Simulation summary

When neutral V_Ag (site 2 of 2) in intermetallic LiAg in P3m1 (in the silver-rich limit, using a cell of 36 atoms) is calculated with BLYP (remark: doubtful: it includes the strain energy of another functional's geometry), the formation enthalpy is 0.64 eV. We ran MACE-MPA-0 (machine-learned potential) on a neutral Li vacancy in LiAgCl2 in P3m1 (36-atom cell, from the pure elements) and found that its formation enthalpy is 3.10 eV. We ran PBE+D3(BJ) on neutral V_S (site 3 of 3) in ordered SnS1.5Te0.5 in P3m1 (24-atom cell, μ_i = μ_i(pure element)) and found that its formation enthalpy is 1.81 eV. We ran PET-OMAD-S+D3(BJ) (machine-learned potential) on neutral V_Si in 3C-SiC (in the carbon-rich limit, using a cell of 54 atoms) and found that its formation enthalpy is 8.00 eV. We ran PET-OMat-S (machine-learned potential) on neutral Si_i in cobalt vanadium silicide (Co3V2Si4) in P-3m1 (36-atom cell, μ_i = μ_i(pure element)) and found that its formation enthalpy is -1.75 eV. We ran SevenNet-l3i5 (machine-learned potential) on neutral V_Cs in alpha-CsCl (in the chlorine-rich limit, using a cell of 32 atoms) and found that its formation enthalpy is -0.68 eV. When neutral V_C in Si2CGe in P-4m2 (-1% biaxial strain in the (001) plane of the ordered structure, 32-atom supercell, referenced to the pure elements) is calculated with DFT (LDA), the formation enthalpy is 0.69 eV. When a neutral Al-on-In antisite (site 1 of 2) in In2GaAlN4 in Cm (32-atom cell, from the pure elements) is calculated with PET-OMat-S (machine-learned potential), the formation enthalpy is -2.71 eV. When a neutral Te vacancy (site 1 of 4) in Al2Te3 in R3 (30-atom cell, Al-rich) is calculated with rev-vdW-DF2, the formation enthalpy is 0.66 eV. We ran PET-OMat-S (machine-learned potential) on a neutral Ti vacancy (next to 3 C and 3 N) in Ti4CN3 in R-3m (32-atom cell, from the pure elements) and found that its formation enthalpy is 5.22 eV. We ran rev-vdW-DF2 on neutral V_Th in ThGeSe in I4/mmm (30-atom cell, μ_i = μ_i(pure element)) (remark: doubtful: it includes the strain energy of another functional's geometry) and found that its formation enthalpy is 4.98 eV. We ran optB86b-vdW on neutral C_i in Zr2CN in P4/mmm (32-atom cell, μ_i = μ_i(pure element)) (remark: doubtful: it includes the strain energy of another functional's geometry) and found that its formation enthalpy is 4.36 eV. When neutral V_La in intermetallic CaLaSn in P63/mmc (36-atom cell, μ_i = μ_i(pure element)) is calculated with DFT-PBE, the formation enthalpy is 0.47 eV. We ran DFT-PBEsol on neutral Cu_Ti (next to 8 Al and 4 Ti) in intermetallic Ti2CuAl in P4/mmm (32-atom cell, μ_i = μ_i(pure element)) and found that its formation enthalpy is 0.73 eV. When a neutral Si vacancy (site 3 of 8) in GeSi2 in Cm (24-atom cell, Si-rich) is calculated with DFT (r2SCAN) (remark: doubtful), the formation enthalpy is 2.80 eV. When neutral Sb_Te (site 4 of 6) in BiSb3Te6 in P1 (30-atom cell, μ_i = μ_i(pure element)) is calculated with vdW-DF-cx (remark: doubtful: it includes the strain energy of another functional's geometry), the formation enthalpy is 0.47 eV. When neutral O_i in cubic SrTiO3 (40-atom cell, μ_i = μ_i(pure element)) is calculated with r2SCAN+rVV10, the formation enthalpy is 3.91 eV. We ran PBE+D3(BJ) on neutral V_O (site 2 of 2) in lanthanum aluminum oxide (LaAlO3) in Imma (40-atom cell, μ_i = μ_i(pure element)) (remark: doubtful: it includes the strain energy of another functional's geometry) and found that its formation enthalpy is 6.36 eV. We ran SevenNet-l3i5 (machine-learned potential) on a neutral Si interstitial in GeSi7 in P-43m (32-atom cell, Si-rich) and found that its formation enthalpy is 3.42 eV. We ran PBE+D3(BJ) on a neutral Mo vacancy (next to 3 S and 3 Se) in Mo2SSe3 in P3m1 (24-atom cell, from the pure elements) and found that its formation enthalpy is 5.83 eV. We ran PET-OMat-S (machine-learned potential) on a neutral Si vacancy (next to 1 Co, 3 Ni and 5 Ti) in Ti2CoNiSi2 in Pmn21 (24-atom cell, from the pure elements) and found that its formation enthalpy is 3.34 eV. When neutral Ga_Al in ordered InGa0.5Al0.5O3 in R3 (40-atom cell, μ_i = μ_i(pure element)) is calculated with PBE+D3 (remark: doubtful: it includes the strain energy of another functional's geometry), the formation enthalpy is 2.89 eV. When neutral V_N in TaWCN in Pmm2 (32-atom cell, μ_i = μ_i(pure element)) is calculated with rSCAN (remark: doubtful: it includes the strain energy of another functional's geometry), the formation enthalpy is 4.39 eV. When a neutral H interstitial in Fe in Fm-3m (27-atom cell, from the pure elements) is calculated with MACE-MPA-0 (machine-learned potential), the formation enthalpy is 0.16 eV.